- gallium aluminum oxide GaAlO3 (space group R3c), (11-20) face, 4.9 Å slab: HSE06@PBE EA 4.4 eV
- molybdenum tungsten oxide MoW2O9 (space group Cmmm): r2SCAN volume per atom 15 Å³/atom
- AlInGa4P4As2 (space group Cm), (010) surface, 17.8 Å film: PBE+D3(BJ) (remark: doubtful: it includes the strain energy of another functional's geometry) surface energy per unit area 1.0 J/m²
- Au4NI (100) (space group I-4m2), 7.2 Å slab: PBEsol calculated energy band gap 0.6 eV
- ordered Hf0.5Ti0.5Ge (010) (space group P2_1/m), 11.4 Å slab: revPBE D(EF) 0.518 states/eV per atom
- hafnium tin oxide HfSnO4 (space group Cmmm), O-site N (N_O) (next to 1 Hf and 2 Sn), 1-in-16 replacement: PBEsol ΔE_sub 4.8 eV
- lanthanum rhodium germanide LaRhGe3 (space group Fmm2), neutral Ge-on-Rh antisite defect (Ge_Rh), biaxial ε∥ = +1.2%, (110) plane in the ordered lattice's basis, cell size 25 atoms, μi at pure-element values: r2SCAN (remark: doubtful: it includes the strain energy of another functional's geometry) E_form 3.3 eV
- ordered Ge1.5Si1.5N4 (space group P-6): AM05 calculated widest gap in the density of states around EF 2.923 eV, calculated E_gap (HOMO-LUMO) 2.923 eV
- intermetallic NiCu2 (111) (space group Fm-3m), 12.7 Å slab: MEAM (force field) surface energy per unit area 0.9 J/m²
- tungsten disulfide (WS2), 2D slab, biaxially strained in-plane by +1.2%: PBEsol unit cell dimension a 3.183 Å, height difference Δz between the highest and lowest atoms 3.111 Å
- bismuth oxysulfide (Bi2O2S) (space group I4/mmm), (101) face, 3.6 Å slab: PBEsol calculated lowest direct bandgap 2.218 eV
- Bi2O2Te (space group I4/mmm), (101) surface, 3.8 Å film: PBE+D3(BJ) IP 4.8 eV
- ordered AlP0.6As0.4 (space group Cm), neutral Al vacancy (V_Al) (site 2 of 5), 30 atoms per supercell, pure elements as reference: r2SCAN+D3(BJ) (remark: doubtful: it includes the strain energy of another functional's geometry) E_form 4.8 eV
- MgZn4SSe4 (space group Cm), Se-site I (I_Se) (site 3 of 4), 1-in-12 replacement: PW91 (remark: doubtful: it includes the strain energy of another functional's geometry) ΔE_sub 1.9 eV
- molybdenum (Mo) (space group Im-3m), (111) face, 6.3 Å slab: PBEsol average nearest-neighbor distance 2.593 Å, distance between the top and bottom atomic planes of the slab 5.014 Å, shortest interatomic distance 2.507 Å
- WAsBr (space group Pm), sheet, 1 layer: rev-vdW-DF2 E_vac − EF 4.5 eV